rhombohedral ordered Hg₀.₄Zn₀.₆S₀.₂Se₀.₈ in R3m, No. 160 | r2SCANh | calculated minimum direct energy gap 0.828 eV
Sc4C3 in I-43d, -2.4% biaxial strain in the (110) plane, other dimensions held | LDA (remark: doubtful: the gap is so narrow that the bands may be crossed or inverted) | calculated minimum direct energy gap 0.106 eV
trigonal ordered Ga₀.₈₇₅Al₀.₁₂₅Se₀.₆₂₅S₀.₃₇₅ in P3m1, No. 156 | Hartree-Fock | calculated minimum direct energy gap 8.542 eV
CsRbSn2O3 in R-3m | PBEsol | calculated minimum direct energy gap 0.956 eV